Computed values

SevenNet-l3i5 (machine-learned potential) predicts that YIn2As3 (I4/mmm) has a volume per atom of 24.4 Å^3/atom.

r²SCAN predicts that Sc₄Ir₂Zn (R-3m) has a DOS within ~0.2 eV of EF of 0.657 states/eV per atom.